r²SCAN+rVV10 predicts that La3InTe6 in Cmc21 has a crystal density of 5.88 g/cm3, an E<sub>hull</sub> (compound itself excluded from the hull) of 40 meV/atom and an atomization energy per atom of 4.52 eV atom⁻¹.